DFT results

r2SCAN ΔSCF run on amorphous InGaZnO4 (cooled at 3 K/ps), O atom (of those within 4 Å) whose 1s level changes most at an O vacancy (charge +2) (remark: not checked against measurements; a learned potential made the glass; without the cell's charged background, about 0.2 eV higher per unit of positive charge; some sites aren't minima in HSE06; some sites include a lasting rearrangement of the glass) finished: O 1s XPS binding-energy shift from the element's average in the defect-free film (mean over the 3 sites with a bonding environment of 1 In, 1 Ga and 1 Zn) = -0.07 eV, O 1s XPS binding-energy shift from the element's average in the defect-free film (mean over the 3 sites with a bonding environment of 1 In, 1 Ga and 2 Zn) = 0.44 eV